Simulation summary

rock-salt SiC (space group Fm-3m) was studied in PET-MAD-S 1.6 (machine-learned potential), where its ΔE relative to R3m equals 796.7 meV per atom.